First-principles data

## Ba₂ZrS₄ (001)/Bi₁₂GeO₂₀ (100)
r2SCAN+rVV10 with HSE06 band edges results
barrier height for holes going from Ba₂ZrS₄ to Bi₁₂GeO₂₀: 0.95 eV

## P-4m2 Ga2AsP(001) [zincblende (100)] on F-43m CuBr(100), fit 2
r2SCAN+rVV10 with dielectric-dependent hybrid r2SCAN band edges results
remark: not checked against measurements
barrier height for holes going from Ga₂AsP to CuBr: 1.15 eV
barrier height for electrons going from CuBr to Ga₂AsP: 0.32 eV

## ScB₂ (0001) deposited on rhombohedral InSe (0001)
r2SCAN+rVV10 results
remark: this method failed a lab check: work of separation
ideal work of separation (W_sep): 2.19 J/m^2

## C2/m As2Te3(001) on P-4m2 Ga2AsP(001) [zincblende (100)]
r2SCAN+rVV10 results
ideal work of separation (W_sep): 0.79 J/m^2
minimum distance across the interface d_min: 2.39 Å
interface dipole barrier: -0.28 eV

## Pb₂O₃ (101̄) deposited on Mg₂Sn (110)
r2SCAN+rVV10 results
ideal work of separation (W_sep): 2.97 J/m^2
minimum distance across the interface d_min: 1.89 Å
interface dipole barrier: 0.66 eV

## NbC on top of In₂AsP (110)
r2SCAN with HSE06 band edges results
remark: this method failed a lab check: a barrier's change between two contacts on one III–V crystal; this method failed a lab check: a barrier's change between two nitrides or other such compounds on Si or Ge
Schottky barrier to the conduction band: -0.41 eV
Schottky barrier to the valence band: 1.16 eV

## amorphous La0.9Ca0.1O1.24N0.14 on GaN
r2SCAN results
remark: a learned potential made the glass
density ρ of the insulating film: 5.549 g/cm³
ε∞ of the gate dielectric: 4.283

## amorphous Si0.9Nb0.1O2.05 on 4H-SiC
r2SCAN with hybrid band edges results
remark: a learned potential made the glass; this method failed a lab check: barrier for electrons
conduction-edge offset (Si₀.₉Nb₀.₁O₂.₀₅ minus 4H-SiC): 1.784 eV

## HoMg (110) deposited on Ag₂BaGeS₄ (110)
r2SCAN+rVV10 results
remark: this method failed a lab check: work of separation
ideal work of separation (W_sep): 1.98 J/m^2

## TaN (101̄0) (P6̄2m) deposited on hexagonal Si₃N₄ (101̄0)
r2SCAN+rVV10 results
minimum distance across the interface d_min: 1.67 Å
interface dipole barrier: -1.31 eV

## LaSn₃ on top of H-terminated diamond (111)
r2SCAN results
interfacial energy: -0.45 J/m^2

## Pm-3m ScPt3(111) on P63/mmc MoTe2(0001)
r2SCAN+rVV10 results
remark: this method failed a lab check: work of separation
ideal work of separation (W_sep): 1.19 J/m^2

## Hf₂Ge (112)/PtS₂ (0001) contact
r2SCAN+rVV10 with HSE06 band edges results
remark: this method failed a lab check: a barrier's change between two metals on one substrate
Schottky barrier to the conduction band: 0.76 eV
Schottky barrier to the valence band: 0.44 eV

## ScNi on top of AlAs (001)
r2SCAN with HSE06 band edges results
remark: this method failed its lab check
Schottky barrier to the conduction band: 0.41 eV
Schottky barrier to the valence band: 1.58 eV

## AlGaN (Al content 62.5%)/InAlN (In content 6.25%) heterojunction on a (0001) AlN substrate
HSE06 + SOC results
remark: this method failed a lab check: barrier for holes
barrier height for holes going from Al₀.₆₂₅Ga₀.₃₇₅N to In₀.₀₆₂₅Al₀.₉₃₇₅N: 0.108 eV

## crystalline Nb3WC4 on amorphous HfO2 with 4.5 O/nm² between them
r2SCAN results
remark: a learned potential made the glass; this method failed its lab check
effective metal work function: 4.011 eV

## MoB (001) deposited on cubic C (100)
r2SCAN+rVV10 results
minimum distance across the interface d_min: 1.52 Å
interface dipole barrier: -0.60 eV

## P-3m1 TiSe2(0001) on R-3c NdAlO3(0001)
r2SCAN+rVV10 results
minimum distance across the interface d_min: 2.89 Å
interface dipole barrier: 0.01 eV

## Al (100) deposited on Li₂PdO₂ (011)
r2SCAN+rVV10 results
minimum distance across the interface d_min: 1.80 Å
interface dipole barrier: 1.51 eV

## ZrB₂ (0001)/V₂O₅ (001) contact
r2SCAN+rVV10 with HSE06 band edges results
remark: this method failed a lab check: a barrier's change between two metals on one substrate
Schottky barrier to the conduction band: 0.23 eV
Schottky barrier to the valence band: 2.60 eV

## Ir (111)/Ti-terminated PbTiO₃ (100) (tetragonal perovskite structure)
r2SCAN+rVV10 results
interfacial distance: 2.10 Å

## InAlP (In content 81.25%)/In₀.₉₃₇₅Al₀.₀₆₂₅As₀.₇₅P₀.₂₅ heterojunction on a (001) InP substrate
HSE06 + SOC results
barrier height for electrons going from In₀.₈₁₂₅Al₀.₁₈₇₅P to In₀.₉₃₇₅Al₀.₀₆₂₅As₀.₇₅P₀.₂₅: -0.512 eV
barrier height for holes going from In₀.₈₁₂₅Al₀.₁₈₇₅P to In₀.₉₃₇₅Al₀.₀₆₂₅As₀.₇₅P₀.₂₅: -0.457 eV
calculated Eg(In₀.₈₁₂₅Al₀.₁₈₇₅P): 1.676 eV
calculated Eg(In₀.₉₃₇₅Al₀.₀₆₂₅As₀.₇₅P₀.₂₅): 0.706 eV

## W (110)/TiSi (110) (FeB structure)
r2SCAN+rVV10 results
separation work: 4.15 J/m^2
work of adhesion (limited to the metal's work of cohesion): 4.15 J/m^2
θc: 86 deg
interfacial distance: 1.91 Å

## WIr₃ on top of CdS (101̄0)
r2SCAN results
interfacial energy: 1.60 J/m^2